| crystal | symmetry | functional | reflection dip wavelength λ$_{dip}$ [nm] | reflectance at the dip [%] |
|---|---|---|---|---|
| Ba$_{4}$Ir$_{3}$Ag | Pm, monoclinic | DFT (r2SCAN) | 580 | 44 |